Simulation summary

Task: estimate the transition-state theory on RPBE with PBEsol's prefactor result for a Hf monomer at a close-packed step on Rh(100) (remark: the same calculation in r2SCAN+rVV10 missed its lab check on barriers).
Answer: hop-over (roll-over) step-descent rate per path at 25 °C 5.1e-15 s⁻¹, hop-over (roll-over) step-descent rate per path at 100 °C 1.1e-09 s⁻¹, hop-over (roll-over) step-descent rate per path at 250 °C 0.0013 s⁻¹ and hop-over (roll-over) step-descent rate per path at 400 °C 3.1 s⁻¹

Q: What does transition-state theory on PBEsol give for a Hf monomer at a close-packed step on Nb(110) (remark: the same calculation in r2SCAN+rVV10 missed its lab check on barriers)?
A: The hop-over (roll-over) step-descent rate per path at 25 °C is 9.8e-13 s⁻¹, the hop-over (roll-over) step-descent rate per path at 100 °C is 7e-08 s⁻¹, the hop-over (roll-over) step-descent rate per path at 250 °C is 0.024 s⁻¹ and the hop-over (roll-over) step-descent rate per path at 400 °C is 28 s⁻¹.

Q: What does transition-state theory on PBEsol with r²SCAN+rVV10's prefactor give for a single Sn adatom at a close-packed step of Ir(100) (remark: the same calculation in r2SCAN+rVV10 missed its lab check on barriers)?
A: The hop-over (roll-over) step-descent rate per path at 25 °C is 1.6e-06 s⁻¹, the hop-over (roll-over) step-descent rate per path at 100 °C is 0.0074 s⁻¹, the hop-over (roll-over) step-descent rate per path at 250 °C is 110 s⁻¹ and the hop-over (roll-over) step-descent rate per path at 400 °C is 22000 s⁻¹.

Q: What does transition-state theory on r²SCAN+rVV10 with PBEsol's prefactor give for a single gold adatom at an A-type step, with its square microfacet, on Pd(111) (remark: this method missed its lab check on barriers; the slab's magnetism may be an artefact)?
A: The hop-over (roll-over) step-descent rate per path at 25 °C is 41000 s⁻¹, the hop-over (roll-over) step-descent rate per path at 100 °C is 1.3e+06 s⁻¹, the hop-over (roll-over) step-descent rate per path at 250 °C is 6.9e+07 s⁻¹ and the hop-over (roll-over) step-descent rate per path at 400 °C is 6.2e+08 s⁻¹.